Calculations on orthorhombic CsSc(SeO3)2 (space group Pnma) with r²SCAN+SOC yield a magnitude of the valence-band spin splitting of 0.00 meV, a valence-band linear Rashba/Dresselhaus spin-splitting coefficient of 0.00 eV Å, a spin-splitting energy ΔE (CB) of 0.00 meV and a coefficient α of the linear-in-k spin splitting in the conduction band of 0.00 eV Å.

With r²SCAN, we obtain for triclinic Ni2Ir2Cu (space group P-1) a Bader volume averaged over Ni sites of 10.1 Å³, a Bader volume averaged over Ir sites of 15.3 Å³ and a Bader volume averaged over Cu sites of 10.4 Å³.

With r²SCAN+rVV10, we obtain for vivianite-type Mg3(PO4)2·8H2O a C44 of 29.3 GPa, a C55 of 54.4 GPa, a C66 of 20.8 GPa, a C15 of 14.8 GPa, a C25 of -2.7 GPa and a C35 of 5.9 GPa.

With r²SCAN, we obtain for tetragonal Sc2MgRh4In (space group P4/mmm) a mean ε2 over 800–2500 nm (interband only, no Drude term) of 40.

Calculations on orthorhombic ordered Cs0.5Na0.5C (space group Pbcm) with r²SCAN yield an effective hole mass parallel to a of 3.3 m_e, a hole effective mass along b of 9.8 m_e and an effective hole mass along the crystallographic c axis of 23 m_e.

Calculations on K2CuCl4·2H2O (space group P42/mnm) with r²SCAN yield a CBM effective mass of 40.00 m_e.

Calculations on tetragonal MgCrAu6 (space group P4/mmm) with r²SCAN yield a Fermi-level density of states of 0.34 per eV per atom.

Calculations on hexagonal Pd3AgAu3 (space group P6_3/m) with r²SCAN yield a density of states at the Fermi level with spin-orbit coupling of 0.37 per eV per atom.

Calculations on orthorhombic LiTl2AgSe2 (space group Ibam) with r²SCAN+rVV10 yield an electric field gradient Vzz at Li of 0.023 ×10²¹ V/m², an electric field gradient asymmetry η at the lithium nucleus of 0.37, a magnitude of e²qQ/h at the Li site of 0.022 MHz, a highest nuclear quadrupole resonance frequency of lithium of 0.011 MHz, an electric field gradient Vzz at Tl of 4.32 ×10²¹ V/m² and an electric field gradient asymmetry η at the thallium nucleus of 0.27.

Calculations on Li14Mn2S9 (space group P-3) with r²SCAN yield an average manganese spin moment with its induced spin polarisation included of 5 μ_B.

With HSE, we obtain for triclinic Zn2MnNbO6 (space group P1) a computed min. direct gap of 2.86 eV.

With r²SCAN+rVV10, we obtain for orthorhombic ordered LaAs0.25P0.75 (space group Cmmm) a ⟨q_Bader⟩(La) of 1.71 e, a ⟨q_Bader⟩(As) of -1.66 e and a ⟨q_Bader⟩(P) of -1.72 e.